Computed values

| Crystal | Symmetry | Case | Method | Result |
|---|---|---|---|---|
| FeCo4Mn | P6/mmm | - | r2SCAN meta-GGA | density of states within about 0.2 eV of the Fermi energy 0.831 states/eV per atom; spin polarization ratio near the Fermi energy -63.18 %; max. atomic spin moment m<sub>s</sub> 3.376 Bohr magnetons; orbital contribution to the magnetic moment of the most magnetic element 0.027 Bohr magnetons |
| ScTaMoIr | F-43m, No. 216 | on the lattice of TiTaMoIr | WC | density of states within about 0.2 eV of the Fermi energy 0.889 states/eV per atom; mean Fermi speed 3.464 10⁵ m/s |
| La<sub>2</sub>TiZnAs<sub>2</sub>O<sub>2</sub> | P-4m2, No. 115 | -0.75% uniaxial strain along [100] | HSE06 hybrid DFT | density of states within about 0.2 eV of the Fermi energy 0.348 states/eV per atom; energy relative to the unstrained structure 0.447 meV atom⁻¹; uniaxial normal stress (compression negative) -0.985 GPa |
| Pb2HgSnTeSe3 | Pm | - | SCAN | density of states within about 0.2 eV of the Fermi energy 0.120 states/eV per atom |
| HfPd<sub>2</sub>NiGe<sub>2</sub> | P-4m2, No. 115 | - | r2SCAN meta-GGA | density of states within about 0.2 eV of the Fermi energy 0.577 states/eV per atom |
| Y<sub>4</sub>CdAuZn<sub>2</sub> | Pmm2, No. 25 | - | HSEsol | density of states within about 0.2 eV of the Fermi energy 0.502 states/eV per atom |
| Cu3Au-type PtCu<sub>3</sub> | - | - | r2SCAN meta-GGA | density of states within about 0.2 eV of the Fermi energy 0.427 states/eV per atom |
| SbAlPAs | Pmm2 | - | rVV10 | density of states within about 0.2 eV of the Fermi energy 0.248 states/eV per atom |